Simulation summary

| Crystal | Functional | Remark | Result | observed |
|---|---|---|---|---|
| the gas-phase reaction VCl3(NiPr2) → VCl3 + NiPr2 | a collision-limit estimate on ωB97M(2)//PBE0-D3(BJ) | not checked against measurements | log10 of the upper limit to the high-pressure-limit rate constant (s⁻¹) at 200 °C -13.5; log10 of the upper limit to the high-pressure-limit rate constant (s⁻¹) at 300 °C -7.6; log10 of the upper limit to the high-pressure-limit rate constant (s⁻¹) at 400 °C -3.5 | - |
| C40 tantalum disilicide | RPA@PBEsol//rev-vdW-DF2 | not checked against measurements | formation energy from the elements -0.47 eV per atom | formation enthalpy = -27.9 kcal/mol (298 K) |